We ran r2SCAN on r2SCAN+rVV10 geometries on a C atom (in C2H5S; bonded to 3 H and C) of reacted EtSH (split into C2H5S (on La) and H (on O)) on La$_2$O$_3$(0001) (hexagonal, hydroxylated, 10.0 OH/nm²) (coverage 0.83 per nm²) (remark: one of several forms of this termination; the surface is metastable, as it has a lower form; other products may be lower) and found that its Bader effective charge of carbon in the ground state is 0.04 e.

We ran B2GP-PLYP-D3(BJ)//ωB97X-D3(BJ) on the gas-phase dissociative electron attachment e⁻ + CoF3 → CoF2 + F⁻ (remark: not checked against measurements) and found that its thermochemical threshold at 0 K is -0.58 eV.

We ran HSE06 (partly with r2SCAN force constants) + T-matrix and Boltzmann transport on interstitial Zn in diamond cubic Si [Fd-3m] (neutral, 1e20 defects/cm³) (remark: the same calculation in r2SCAN missed its lab check; from a small supercell, whose images affect the defect strongly) and found that its lattice thermal conductivity (T = 300 K, boundary mean free path Λ$_b$ = 20 nm) is 13.2 W/m·K, its lattice thermal conductivity (T = 300 K, boundary mean free path Λ$_b$ = 100 nm) is 24.6 W/m·K and its lattice thermal conductivity (T = 300 K, boundary mean free path Λ$_b$ = 1000 nm) is 38.2 W/m·K.

We ran HSE06 (relaxed in HSE06) on an O vacancy capturing one H in amorphous Ga-Zn-O (Ga:Zn = 1:5) (Fermi level at the conduction band minimum, against ½O2 and ½H2) (remark: a learned potential made the glass; not checked against measurements; some of its traps are shallow in r2SCAN, and may ionise in a larger cell) and found that its standard deviation of the defect formation energy across sites (q = -1) is 0.30 eV.

We ran rev-vdW-DF2 on Mo(PF3)6 adsorbed on Si-terminated Mo3Si(110) precovered with 8.9 Si per nm² (2.03 nm² cell) (remark: this method missed its lab check on clean surfaces) and found that its adsorption energy, with more negative values meaning stronger binding is -0.57 eV and its change in adsorbate binding energy from the clean surface (positive = weakened, negative = strengthened) is -0.09 eV.

When gaseous Rh(Me-amd)(CO)2 (name: dicarbonyl(N,N'-dimethylacetamidinato)rhodium) is calculated with ωB97M-V//ωB97X-D3(BJ), the contribution of rhodium 4d atomic orbitals to the molecular orbital holding the excess electron in the relaxed anion is 32 %, the contribution of carbon 2p atomic orbitals to the molecular orbital holding the excess electron in the relaxed anion is 29 %, the contribution of oxygen 2p atomic orbitals to the molecular orbital holding the excess electron in the relaxed anion is 11 %, the contribution of carbon 2s atomic orbitals to the molecular orbital holding the excess electron in the relaxed anion is 10 %, the contribution of nitrogen 2p atomic orbitals to the molecular orbital holding the excess electron in the relaxed anion is 5 % and the excess-electron orbital weight outside the occupied free-atom shells (relaxed anion) is 8 %.

When the gas-phase dissociative ionization e⁻ + PH(SiH3) → PH⁺ + SiH3 + 2 e⁻ is calculated with CCSD(T)//ωB97X-D3(BJ) (remark: not checked against measurements), the thermochemical threshold at 0 K is 12.90 eV.

When the reaction cyclo[CCCHCHCHCH]* → CHCHCHCHCC* on Mo/N-terminated β-Mo2N(001) is calculated with rev-vdW-DF2 (remark: this method missed its lab check), the activation energy (E$_a$) relative to the adsorbed reactant state is 1.39 eV.

When the gas-phase reaction Ni(acac)2 → Ni(CH3C(O)CHCO)(acac) + CH3 (acac: acetylacetonate) is calculated with RPBE//PBE0-D3(BJ) (remark: not checked against measurements; a ground state's spin is unsure), the enthalpy of reaction at 298 K is 255.1 kJ/mol.

When an O atom (neighbours In at 2.04 Å (which has 5 O), In at 2.06 Å (4 O), In at 2.14 Å (4 O); 2.99 Å from the defect) at interstitial H (charge -1; as H on metal; nearest metals In at 1.7 Å, In at 3.0 Å, Ga at 3.2 Å, In at 3.3 Å and Zn at 3.6 Å) in low-density a-InGaZnO$_4$ (ρ = 4.75 g/cm³) is calculated with r2SCAN (remark: not checked against measurements; a learned potential made the glass; usually not the lowest form at this charge; without the cell's charged background, about 0.2 eV higher per unit of positive charge; with the core hole its sign may differ), the initial-state ΔBE(O 1s) vs. the O mean in the defect-free film is -0.50 eV and the initial-state chemical shift of the O 1s XPS binding energy from the same atom's defect-free value is -0.73 eV.

When gaseous GeCl3(OMe) (name: trichloro(methoxy)germane) is calculated with ωB97X-D3(BJ), the ∠(Cl–Ge–O)_max is 111 deg.

When an In atom (with a share of the trapped electrons; neighbours O at 2.08, 2.31, 2.38 and 2.38 Å; nearest metal Zn at 2.53 Å; 2.63 Å from the defect) at an O vacancy (charge 0; the missing O was bonded to 2 In and 2 Zn; nearest metals Zn at 1.7 Å, In at 2.2 Å, In at 2.6 Å, Zn at 3.0 Å and Ga at 3.1 Å) in amorphous multicomponent oxide with In, Ga and Zn cations in a mole ratio of 1:1:2 is calculated with HSE06 ΔSCF on r2SCAN geometries (remark: not checked against measurements; a learned potential made the glass), the In 3d binding energy relative to the average for indium in the defect-free film is -0.53 eV.

When H loss from cyclo[C(CH$_2$CH$_3$)CH$_2$CH$_2$CH$_2$CH]* to the surface, giving cyclo[C(CH$_2$CH$_3$)CH$_2$CH$_2$CHCH]* + H*, on Al/Co-terminated CoAl(110) is calculated with harmonic transition-state theory on RPBE//rev-vdW-DF2, the base-10 logarithm of the per-site reverse rate constant in s⁻¹ at 300 °C and unit coverages is 6.7 and the log10 of the reactive uptake coefficient per gas-surface collision at T = 300 °C is -11.6.

We ran PBE0-D3(BJ)/SMD//B3LYP-D4 with no outer waters on the aqueous-phase ligand exchange [Cu(NO$_3$)(H$_2$O)$_3$] + NO$_3$⁻ ⇌ [Cu(NO$_3$)$_2$(H$_2$O)$_2$]⁻ + H$_2$O (ligand, in any protonation state: nitrate) (remark: the same calculation in ωB97M-V/SMD missed its lab check; the method's mean absolute error on like measurements is 8.8 log units) and found that its decadic logarithm of the complexation constant at 25 °C is 0.3.

When a single gas-phase pair of neutral C and O atoms (lowest electronic state found, relative to the separate atoms) is calculated with scalar-relativistic CCSD(T) (remark: not checked against measurements), the interaction energy at a separation of 0.25 Å is 744.4 eV, the interaction energy at a separation of 0.3 Å is 507.6 eV, the interaction energy at a separation of 0.35 Å is 366.3 eV, the interaction energy at a separation of 0.4 Å is 269.8 eV, the interaction energy at a separation of 0.45 Å is 194.9 eV and the interaction energy at a separation of 0.5 Å is 137.5 eV.

When (diisopropylamino)silane adsorbed on amorphous SiO2 with 4.1 OH per nm² (1.45 nm² cell, gas at 10 Pa) is calculated with transition-state theory on ωB97M-V//r2SCAN+rVV10 (remark: not checked against measurements; one patch of a glass that a learned potential made; the reference surface relaxed to a lower form; the slab has a lower form), the lg θ$_{eq}$ for molecular adsorption at 250 °C, with no reactions considered is -5.4.

We ran r2SCAN on a Ga atom (bonded to 4 O; 2.42 Å from the defect) at interstitial H (charge -1; as a hydroxyl; nearest metals Ga at 2.4 Å, Ga at 2.5 Å, In at 2.6 Å, Ga at 2.7 Å and In at 2.9 Å) in amorphous In-Ga-Zn oxide (In:Ga:Zn = 1:4:1) (remark: not checked against measurements; a learned potential made the glass; metals trap two of the electrons, and in HSE06 such forms are almost never as stable as charge +1; includes a lasting rearrangement of the glass; without the cell's charged background, about 0.2 eV higher per unit of positive charge; with the core hole its sign may differ) and found that its initial-state ΔBE(Ga 1s) vs. the Ga mean in the defect-free film is 0.12 eV and its initial-state chemical shift of the Ga 1s XPS binding energy from the same atom's defect-free value is 0.10 eV.

We ran a collision-limit estimate on CCSD(T)//PBE0-D3(BJ) on the gas-phase reaction P(vinyl)Cl2 → PCl2 + vinyl (remark: not checked against measurements) and found that its log10 of an upper bound on the high-pressure rate constant in s⁻¹ at 200 °C is -16.8, its log10 of an upper bound on the high-pressure rate constant in s⁻¹ at 300 °C is -10.5 and its log10 of an upper bound on the high-pressure rate constant in s⁻¹ at 400 °C is -6.1.

When Lu1 Pt2 Si2 [I4/mmm] (r2SCAN structure) is calculated with r2SCAN + SOC, the Sharvin conductance per unit area through the (001) plane is 0.653 ×10¹⁵ S/m², the Sharvin conductance per unit area through the (100) plane is 0.568 ×10¹⁵ S/m², the Sharvin conductance per unit area through the (110) plane is 0.569 ×10¹⁵ S/m², the Sharvin conductance per unit area through the (101) plane is 0.596 ×10¹⁵ S/m² and the Sharvin conductance per unit area through the (111) plane is 0.586 ×10¹⁵ S/m².

We ran CCSD(T)//PBE0-D3(BJ) on the gas-phase reaction ZrCl3(NHtBu) → ZrCl3(NH2) + Me2C=CH2 (remark: not checked against measurements) and found that its enthalpy of reaction at 298 K is 81.8 kJ/mol.

We ran HSE06 on r2SCAN+rVV10 geometries on AlN (wurtzite), Gd content 4.17% of cation sites (stress-free, one quasi-random Al46Gd2N48 cell, uniform polarization reversal through the layered hexagonal structure) (remark: 4f levels left out) and found that its theoretical bandgap energy (at the transition state) is 4.33 eV.

We ran PBEsol on amorphous W54Si36N10 (melt-quenched) (remark: a learned potential made the glass) and found that its shortest N–N distance is 2.58 Å, its closest N···Si contact is 1.71 Å, its closest N···W contact is 1.95 Å, its shortest Si–Si distance is 2.32 Å, its closest Si···W contact is 2.37 Å and its shortest W–W distance is 2.48 Å.

We ran r2SCAN on O$_\text{N}$ in sinoite (Si$_2$N$_2$O) (charge -1, C1 symmetry) and found that its shortest O–Si bond length at the defect is 1.585 Å and its total spin magnetic moment is 0 μ_B.

When a Ga atom (bonded to 5 O; 3.39 Å from the defect) (the higher in shift of 2 such) at interstitial H (charge +1; as a hydroxyl; nearest metals Ga at 2.5 Å, Zn at 2.7 Å, In at 2.8 Å, Ga at 3.4 Å and Ga at 3.4 Å) in amorphous multicomponent oxide with In, Ga and Zn cations in a mole ratio of 1:3:2 is calculated with r2SCAN (remark: not checked against measurements; a learned potential made the glass; without the cell's charged background, about 0.2 eV higher per unit of positive charge; with the core hole its sign may differ), the initial-state ΔBE(Ga 1s) vs. the Ga mean in the defect-free film is 0.25 eV and the initial-state chemical shift of the Ga 1s XPS binding energy from the same atom's defect-free value is 0.07 eV.

We ran HSE06 on r2SCAN geometries on an O atom (bonded to 2 In, 1 Ga and 1 Zn; 2.71 Å from the defect) at an O vacancy holding two H (charge 0; as two H on metals; the missing O was bonded to 2 In and 1 Zn; nearest metals In at 2.1 Å, In at 2.1 Å, Zn at 2.2 Å, In at 3.2 Å and Zn at 3.2 Å) in amorphous multicomponent oxide with In, Ga and Zn cations in a mole ratio of 5:1:3 (remark: such values missed their lab check; a learned potential made the glass; the sign means little, as η is near 1) and found that its ¹⁷O quadrupole coupling C_Q (eQV_zz/h) is -1.87 MHz.

When Mo adatom on free-standing O-doped 1H-MoTe$_2$ monolayer (one upper-face Te replaced by O) (where it lands from below) is calculated with r2SCAN+rVV10, the q$_{Bader}$(Mo) is 0.33 e, the site-projected moment of Mo (Hirshfeld scheme) is 4.81 μ_B, the total magnetic moment is 6 μ_B and the nearest-neighbour Mo–Te distance is 2.94 Å.

When the aqueous conversion of [Co(C2H4O7P2)(H2O)3]⁻ (octahedral, quintet, ligand bound by 1 alcohol O and 2 phosphoryl O, protonated at phosphoryl O) to [Co(C2H4O7P2)(H2O)4]⁻ (octahedral, singlet, ligand bound by 1 alcohol O and 1 phosphoryl O, protonated at phosphoryl O) (balanced by liquid water; ligand, in any protonation state: 1-hydroxyethane-1,1-diphosphonate) is calculated with r2SCAN-D4/SMD//B3LYP-D4 with no outer waters (remark: not checked against measurements; a ligand is largely a radical, so the oxidation state is only formal), the standard free energy change ΔG° at 25 °C is -7.9 kJ/mol.

We ran PBEsol on r2SCAN+rVV10 geometries on Ge in place of Al at the 180° domain wall on (10-10) in wurtzite AlN (the zigzag inversion boundary IDB*, charge +1, one defect per 93 Å² of wall) (remark: not checked against measurements; uncorrected for its images' field, which can attract the wall) and found that its defect–wall interaction energy, with attraction counted as positive is 0.015 eV and its absolute difference in defect energy between the two domains is 0.000 eV.

We ran binary-encounter-Bethe (BEB) theory on Hartree-Fock orbitals with an ωB97M-V threshold on gaseous Pt(CO)3 (name: tricarbonylplatinum) (remark: not checked against measurements; Hartree-Fock's electronic state may differ from DFT's) and found that its electron-impact ionization rate constant (Maxwellian EEDF, T$_e$ = 2 eV) is 3.5e-16 m³/s, its electron-impact ionization rate constant (Maxwellian EEDF, T$_e$ = 3 eV) is 2.6e-15 m³/s, its electron-impact ionization rate constant (Maxwellian EEDF, T$_e$ = 5 eV) is 1.6e-14 m³/s and its electron-impact ionization rate constant (Maxwellian EEDF, T$_e$ = 10 eV) is 8.2e-14 m³/s.

We ran HSE06 on AlN (wurtzite), In content 50% of cation sites (stress-free, one quasi-random Al24In24N48 cell) (remark: this method missed its lab check) and found that its theoretical bandgap energy (counting any defect levels) is 2.48 eV.

We ran rev-vdW-DF2//r2SCAN+rVV10 on the reaction Ge-H* + HfCl4 → Ge-Cl* + HfHCl3 on H/Si$_{0.5}$Ge$_{0.5}$(100)-(2×1) (two H per dimer, one on each atom) (1.22 nm² cell) (remark: not checked against measurements; one random arrangement of the alloy) and found that its ΔE, separated reactants → adsorbed products is 0.52 eV, its ΔE, separated reactants → separated products is 1.23 eV and its desorption energy of the gaseous by-product is 0.71 eV.

We ran HSE06 on r2SCAN geometries on an O atom (bonded to 3 In and 1 Ga; 3.39 Å from the defect) at interstitial H (charge +1; as a hydroxyl; nearest metals In at 2.6 Å, Ga at 2.6 Å, In at 2.6 Å, Ga at 2.6 Å and In at 2.9 Å) in amorphous multicomponent oxide with In, Ga and Zn cations in a mole ratio of 2:1:1 (remark: such values missed their lab check; a learned potential made the glass; includes a lasting rearrangement of the glass) and found that its ¹⁷O quadrupole coupling C_Q (eQV_zz/h) is 2.47 MHz.